- In3AsS2Se4 (Cm): BEEF-vdW theoretical VBM–CBM gap 0.86 eV
- ScW$_{2}$Si$_{2}$ (P4/mbm, no. 127): r²SCAN+SOC electronic DOS in a window of about ±0.2 eV centered on the Fermi energy 0.534 states/eV per atom
- Ca$_{2}$La$_{2}$IrRu$_{3}$Sn$_{4}$ (Fmm2, no. 42): r²SCAN V/N 24.4 Å³/atom
- Cd2InN (R-3m): r²SCAN heat of formation 0.33 eV atom⁻¹
- InGa$_{2}$Sb$_{3}$ (C2/m, no. 12): GGA-PBEsol K$_{0}$ 46 GPa
- Cu$_{5}$Si (R32, no. 155): GGA-PBEsol c-axis resistivity–mean free path product 10.83 10⁻¹⁶ Ω m²
- Nb$_{2}$Ru (P$\bar{3}$m1, no. 164), at 4 GPa: MS0 V/N 15.9 Å³/atom
- B3As2Bi (P3m1), on the lattice of B3As2Sb: DFT-LDA theoretical VBM–CBM gap 0.31 eV
- InGaO$_{3}$ II, -0.75% uniaxial strain along [11-20]: r²SCAN (remark: without LO-TO splitting) ω$_{max}$(Γ) 674 cm⁻¹
- SrBiS$_{2}$Cl (C2/m, no. 12): WC theoretical VBM–CBM gap 1.79 eV
- IrRh2Al4 (Cmmm): mBEEF V/N 14.5 Å³/atom
- Co$_{4}$Ni$_{4}$AsP$_{3}$ (I4mm, no. 107): r²SCAN V/N 11.3 Å³/atom